Simulation summary

| Formula | Symmetry | Case | Theory | Remark | Result |
|---|---|---|---|---|---|
| am-Ga2O3 | - | Ga atom (with a share of the trapped electrons; neighbours O at 1.81, 1.91 and 1.96 Å; nearest metal Ga at 2.48 Å; 1.55 Å from the defect) at an O vacancy (charge 0; the missing O was bonded to 4 Ga; nearest metals Ga at 1.5 Å, Ga at 1.8 Å, Ga at 2.3 Å, Ga at 2.3 Å and Ga at 3.4 Å) | r²SCAN | a learned potential made the glass | change in s-orbital occupation in the atomic sphere relative to the same atom in the defect-free structure 0.10 |
| β-Si3N4 | - | pair made of an O interstitial defect and Si on the N site (O(i)–Si(N)), charge 0, spin 1/2, on the N site with 3 Si at a mean 1.74 Å, about C1 symmetry, nucleus: Si with 3 N at 1.75 to 1.78 Å and 1 Si at 2.27 Å, 2.27 Å from the atom with the most spin | HSE | this charge is never the stable one | Voronoi atomic spin population ρ 0.006 electrons; net s-electron spin within the atom's projector augmented-wave sphere -0.004 electrons; atomic p spin population ρp (PAW sphere) -0.004 electrons; atomic d spin population ρd (PAW sphere) 0.004 electrons |
| HI(ads) → H(ads) + I(ads) on δ-Ni2Si(100) (Ni-terminated, cell axes b < a < c) | - | - | harmonic transition-state theory on r²SCAN+rVV10//rev-vdW-DF2 | the same calculation in rev-vdW-DF2 missed its lab check on barriers; the saddle is mainly another motion than the bond's breaking | decadic logarithm of the forward rate coefficient in s⁻¹ at 200 °C 11.8; decadic logarithm of the forward rate coefficient in s⁻¹ at 300 °C 11.9; decadic logarithm of the forward rate coefficient in s⁻¹ at 400 °C 12.0; common logarithm of the rate constant of the back reaction in s⁻¹ per site, at 300 °C and unit coverages -1.4; log10 of the reaction probability per incident gas molecule at 300 °C 0.0 |
| alpha-Al2O3 | - | pair made of a H interstitial defect and a H interstitial defect (H(i)–H(i)), charge -1, spin 1/2, about C1 symmetry, nucleus: H with 2 Al at 1.65 Å, part of the defect, 5.11 Å from the atom with the most spin | DD-PBE0 on HSE06 geometries | this charge is never the stable one | A_iso(¹H) 0.09 MHz; ¹H dipolar hyperfine coupling T (A∥ = a_iso + 2T) 0.57 MHz; Voronoi atomic spin population ρ 0.000 electrons |
| Cu3Al | Pmmn | randomly placed Al atoms on Cu sites, 6.2 per 100 lattice sites, or 8% of the Cu sites | r²SCAN on PBEsol geometries | - | DOS at EF 0.25 states/(eV atom) |
| cubic diamond (C) | - | Mg on a lattice site (Mg(C)) | r²SCAN with HSE06 band edges | - | zero-phonon line (ZPL) for electron capture at q = 0 3.05 eV; Franck–Condon shift for electron capture at charge 0 0.04 eV; spectral width of the emission at T = 300 K (e⁻ capture, initial q = 0) 0.11 eV |
| Cl interstitial in 1:1:4 (In:Ga:Zn) amorphous In-Ga-Zn oxide | - | at a site where it rests at charge -1 as a chloride ion, with Cl bonded to Zn at 2.50 Å, Zn at 2.83 Å, In at 2.84 Å, Fermi level at the conduction band minimum, against ½Cl2 | HSE | a learned potential made the glass; not checked against measurements; one site in one model | formation energy at charge -1 -1.08 eV |
| amorphous phase of InGaZnO4 (3 K/ps quench) | - | Ga atom (neighbours O at 1.83, 1.91, 1.91, 1.99 and 2.13 Å; H at 2.13 Å; nearest metal Ga at 2.89 Å; 2.13 Å from the defect) at interstitial H (charge 0; as H on metal; nearest metals In at 2.0 Å, Ga at 2.1 Å, Ga at 2.7 Å, Ga at 2.7 Å and In at 2.8 Å) | LAK on r²SCAN geometries | a learned potential made the glass; the structure isn't a minimum in HSE06; this form is never the stable one in HSE06 | s-channel spin population in the atom's projector augmented-wave sphere -0.004 electrons; p-electron spin moment of the atom within its PAW sphere -0.005 electrons; spin-up minus spin-down d occupation in the atom's PAW sphere 0.006 electrons |
| AlH2F_ads on ruthenium (0001) | - | - | RPBE//rev-vdW-DF2 | the same calculation in rev-vdW-DF2 missed its lab check | adsorption energy, with more negative values meaning stronger binding -2.93 eV; formation energy referenced to solid Al and gas-phase HF and H2 -3.35 eV |
| Mo(110) surface with a 1/2 ML (2×1) oxygen overlayer in threefold sites | - | surface Mo atom (bonded to 2 O and 10 Mo, and to F of the adsorbate; 1.1 Å below the adsorbate-free surface's top heavy atom) beside intact adsorbed HfF4, areal coverage of 0.89 per square nanometer | r²SCAN ΔSCF on r²SCAN+rVV10 geometries | its lab check passed, but had no case like this | Mo 3d5/2 binding energy (referenced to the Fermi level, calibrated to one measured line) 228.31 eV; Mo 3d5/2 CLS relative to the substrate component 0.42 eV; Mo 3d5/2 initial-state shift vs. the substrate line 0.47 eV; core-hole screening contribution to the Mo 3d5/2 BE shift relative to the substrate signal -0.05 eV |
| bare W(110) versus amorphous HfO2 with 6.7 OH per nm² | - | initial uptake of ZrCl4 with no inhibitor, precursor at 10 Pa | transition-state theory on r²SCAN+rVV10 (no better than guessing on published processes) | this method missed its lab check on sticking probabilities; first steps on ideal surfaces, not a film's selectivity; one patch of a glass that a learned potential made; this approach missed its lab check on selectivity; uptake on HfO2 may be too high; uptake on W(110) may be too high | log10 of the uptake rate ratio of W(110) to HfO2 at 150 °C 0.0; log10 of the uptake rate ratio of W(110) to HfO2 at 250 °C 0.0; log10 of the uptake rate ratio of W(110) to HfO2 at 350 °C 0.0 |
| Ir(111), with a quarter layer of O in fcc hollows (2×2) | - | O atom (in CHO; bonded to C, and to Ir of the surface) of reacted HCHO (split into CHO (on Ir and O) and H (on Ir)), coverage 0.98 per nm² | RPBE ΔSCF on r²SCAN+rVV10 geometries | not checked against measurements; other products may be lower | ΔBE(O 1s) vs. O bonded to C in HCHO(g) (adsorbate-free surface work function Φ added) -2.53 eV |
| Al(CH3)ClF* on Al-terminated Al3Ta(110) | - | - | detailed balance with unit sticking on optB88-vdW//rev-vdW-DF2 | the same calculation in rev-vdW-DF2 missed its lab check on binding energies | log10(kd/s⁻¹) for desorption at 200 °C -3.7; log10(kd/s⁻¹) for desorption at 300 °C 0.0; log10(kd/s⁻¹) for desorption at 400 °C 2.5 |
| Ta segregant at the Ti-terminated Mo(110)/TiN(111) coincidence interface | - | areal solute density 1/0.98 nm⁻², commensurate 14:13 surface cells, θ = 0.8°, ε(TiN) = 0.2%, -2.7% | r²SCAN | this method missed its lab check; an idealized interface, with no sites tried inside the TiN | Rice-Wang strengthening energy per solute atom (positive = strengthening, negative = embrittling), solute remaining on the TiN surface 2.50 eV; change in interfacial work of separation ΔW_sep per area, solute on the TiN side after fracture 0.41 J/m2 |
| yttrium-doped tetragonal ZrO2 (space group P42/nmc) with Y on 6.25% of its cation sites and compensating vacancies on 1.56% of its O sites | - | in-plane lattice fixed to the polar phase's (111) plane at -3% biaxial strain, most stable orientation of this phase, one Zr30Y2O63 special quasirandom structure | r²SCAN+rVV10 | this method missed its lab check; the tetragonal cell is distorted, and is tetragonal only on average | ⟨ε^S⟩, static relative permittivity 40.1; static permittivity normal to the film at fixed strain, with its fourfold axis at about 55° to the film's normal 54.9; smallest eigenvalue of the static εr tensor at zero strain change 19.5; intermediate principal value of the clamped static dielectric tensor 30.8; highest principal static relative permittivity at constant strain 70.1 |
| layered hexagonal AlN co-doped with 25 cat% Ca and 25 cat% Zr, held flat | - | σ = 0, single SQS configuration, Al24Ca12Zr12N48 | r²SCAN+rVV10 | not checked against measurements | relative energy (wurtzite phase = 0) 107.2 meV per formula unit |